Computed values

B3LYP-D4/C-PCM with 12 explicit outer waters run on [Ir(NH3)2(H2O)4]⁴⁺ in the aqueous phase, octahedral, one unpaired electron (remark: a ligand is largely a radical, so the oxidation state is only formal) finished: ⟨r(Ir–NH₃)⟩ = 2.061 angstrom, mean Ir–O(H2O) bond length = 2.093 angstrom, number of hydrogen bonds donated to outer-sphere water molecules = 10, no. of H-bonds accepted from outer H₂O = 3
B3LYP-D4/C-PCM with 12 explicit outer waters run on [Ir(NH3)(H2O)5]⁴⁺ in the aqueous phase, octahedral, one unpaired electron finished: ⟨r(Ir–NH₃)⟩ = 2.068 angstrom, mean Ir–O(H2O) bond length = 2.008 angstrom, number of hydrogen bonds donated to outer-sphere water molecules = 12, no. of H-bonds accepted from outer H₂O = 0.00